Simulation summary

Crystal	Symmetry	Case	Method	Remark	Computed direct band gap [eV]
monazite-(Nd) (NdPO4)	-	-	PBE0	4f levels left out	8.32
hexagonal Hg3AsS4Br	P63mc, #186	at the r²SCAN equilibrium geometry	G₀W₀@r²SCAN	-	2.91